Computed values

Task: estimate the r2SCAN (VASP, on a learned potential's structure, cutoff ev: 450, mesh ang: 32) result for a Σ5(310) iridium grain boundary with phosphorus occupying interstitial position 1.
Answer: segregation energy per defect -2.68 eV

Q: What does DFT (r2SCAN) give for the Mo Σ3(112) grain boundary with O substituted at the loose site (2× supercell)?
A: The segregation energy per defect is -0.27 eV and the excess free volume is 0.616 Å.

Q: What does r2SCAN (our DFT code, on a learned potential's structure, grain ang: 15, mesh ang: 48, relaxed ang: 10) give for a Σ5(210) grain boundary in Cu with C in hole 1, in a 2-fold cell?
A: The segregation energy per defect is -0.9 eV and the specific grain-boundary energy is 0.53 J/m².

Q: What does r2SCAN (our DFT code, on a learned potential's structure, coarse mesh) give for the (10-14) ruthenium grain boundary containing an interstitial oxygen impurity in cavity 1?
A: The segregation energy per defect is -2.42 eV.

Q: What does HSE06 (our DFT code, on a learned potential's structure, coarse mesh) give for a Σ27(115) grain boundary in Cu with O for its roomy atom, in a 3-fold cell?
A: The segregation energy per defect is 0.0400 eV.

Q: What does PET-MAD (a learned potential, grain ang: 18, relaxed ang: 12) give for the second form of the Σ3 (110) twist boundary in copper with sulfur at interstitial position 3 and the host atom at the compressed site removed?
A: The segregation energy per defect is -0.83 eV and the excess free volume is 0.806 Å.

Task: estimate the DFT (r2SCAN) result for the (10-15) ruthenium grain boundary containing an interstitial carbon impurity in cavity 2.
Answer: segregation energy per defect -1.36 eV, specific grain-boundary energy 1.23 J/m², excess free volume 0.299 Å and specific resistance 0.718 fΩ m²